Computed values

Sn2S3Se in P3m1 (+3% biaxial strain in the (0001) plane) was studied in rev-vdW-DF2, where its conduction-band effective mass equals 0.35 m_0. Within r2SCAN+D4, C<sub>22</sub>H<sub>12</sub>S<sub>2</sub> in P2<sub>1</sub> (external pressure of 2 GPa) is found to have a conduction-band effective mass of 1.76 m_0. Within WC, BaCuTeF in P4/nmm is found to have a conduction-band effective mass of 0.33 m_0. Within HSE06+D3(BJ), alpha-tetrathiafulvalene (C<sub>6</sub>H<sub>4</sub>S<sub>4</sub>) in P2<sub>1</sub>/c (remark: doubtful) is found to have a conduction-band effective mass of 1.29 m_0.